First-principles data

Crystal, Space group, Case, Method, Remark, Result
In single atom + V_S(top) in free-standing 1T-SnS₂ monolayer, -, -, r2SCAN+rVV10, this method missed its lab check, "formation energy at the most stable site, referenced to bulk In -0.01 eV; energy relative to an adatom on the pristine sheet at its deepest site -0.38 eV"
isolated slab with 8 metal-atom layers built from bulk ferroelectric Pca21 ZrO₂ in the (101) orientation, -, "bulk P along [001], 3 surface oxygen per face per 37 Å² cell replaced, each by 2 fluorine atoms", LDA on r2SCAN+rVV10 geometries, not checked against measurements; includes the effect of the field from its faces' net charge; the bare film is only metastable; it may have no barrier to the lower form; only metastable, "E_sub per substitution of 2 F for one O on the pristine slab, using HF and producing H₂O (negative when energetically favoured) -2.270 eV"
CH₄ on clean Nb(110), -, "molecular adsorption, coverage 0.81 nm⁻²", r2SCAN+rVV10, this method missed its lab check, "E_slab+ads − E_slab − E_ads,free -0.14 eV"
gaseous Ge(NMe2)2, -, name: bis(dimethylamido)germanium, binary-encounter-Bethe (BEB) theory on Hartree-Fock orbitals with an ωB97M-V threshold, this method missed its lab check, maximum total electron-impact ionization cross section 19.1 Å²
W on Hf's site near the interface of monoclinic HfO2(001) on amorphous SiO2, -, "1.1 Å into the monoclinic HfO2 from interface 2, at a site bonded to 7 O", TASK, one site in one model; the same calculation in HSE06 missed its lab check, "effective electron correlation energy, U_eff, of the defect in charge state +1 0.04 eV; effective electron correlation energy, U_eff, of the defect in charge state 0 0.95 eV"
TiSi, Pnma, "Mg on Ti's site, rich limits set by the pure elements or spontaneous vacancies, ignoring other compounds", RPBE on r2SCAN geometries, not checked against measurements, "solution energy of Mg under Ti-rich conditions, relative to bulk Mg 2.26 eV; solution energy of Mg under Si-rich conditions, relative to bulk Mg 0.78 eV"
H-terminated Si(100)-(2×1) (one H per dimer atom), -, "etch step F2(g) → F (on the site's neighbour Si) + F (on the site's neighbour Si), with the surface's Si-Si and Si-Si parted (the first reaction of F2 near the C-Si back bond of (*Si)2(*SiH)CH; C in place of the reacting Si atom), computational cell spanning 1.18 nm² in the surface plane", rev-vdW-DF2//r2SCAN+rVV10, not checked against measurements, reaction energy ΔE_r (product relative to isolated reactants) -5.36 eV
vacancy on the C site near the SiO₂-on-4H-SiC(1-100) interface, -, "in 4H-SiC, d = 3.8 Å from interface 2, site CN = 4 (Si)", hybrid DFT (HSE06), one site in one model; this method missed its lab check, "vertical charge transition level (charge +2 to +1) above the valence-band maximum of 4H-SiC 1.89 eV; structural relaxation energy after vertical charging, q = +2 to q = +1 0.49 eV; vertical charge transition level (charge +1 to +2) above the valence-band maximum of 4H-SiC 0.79 eV; structural relaxation energy after vertical charging, q = +1 to q = +2 0.61 eV; ΔQ between the relaxed geometries of charge states +2 and +1 1.9 amu^½ Å"
MnCl₂(10-14) surface, -, "reaction Mn(PEt3)* + 2 Cl* → Mn vacancy + MnCl2(PEt3)(g) at a top Mn atom (originally bonded to 5 Cl), simulation cell with a 1.58 nm² cross-section parallel to the surface", rev-vdW-DF2//r2SCAN+rVV10, not checked against measurements, E_des(etch product) 2.49 eV
bixbyite In₂O₃(111) with a bridging hydroxyl coverage of 3.4 OH/nm², -, "reaction O-SnI3* + H2O → O-SnI2(OH)* + HI (co-reactant's ligand exchange; following O-H* + SnI4 → O-SnI3* + HI; the grafted Sn is bonded to one O and one OH of the surface), cell cross-section 1.78 nm² parallel to the surface", transition-state theory on rev-vdW-DF2//r2SCAN+rVV10, r2SCAN+rVV10 missed its lab check on barriers; a higher saddle may lie on the way; a lower path may exist; the barrier may be largely the molecule's release from another site; the products lie above the transition state, "log10 of the surface reaction rate constant in s⁻¹, starting from the adsorbed state, at 400 °C 3.2"
"F⁻ attack, with NH₄⁺, on the Si-Si bond of SiF₂-Si in water, at an edge site of a ten-atom Si cluster capped with H that models a Si(100) surface", -, "3 extra explicit H2O, [preassociated etchant] = 1 M, associative mechanism", PBE0-D3(BJ)/SMD//B3LYP-D4, this method missed its lab check, maximum Gibbs energy rise from the reactants or any minimum to a later transition state at 25 °C 50.2 kJ/mol; log10(k_Eyring/s⁻¹) per bond at 25 °C with 1 mol/L pre-associated etchant 4.0
gaseous tungsten hexachloride (WCl6), -, "Cl atom (bonded to W; one of 6 alike), molecule in isolation", all-electron r2SCAN ΔSCF on r2SCAN+rVV10 geometries, "its lab check passed, but lacked some of these elements", Cl 2p3/2 core-electron binding energy shift (ΔCEBE) relative to Cl bound to H in an isolated HCl molecule -1.66 eV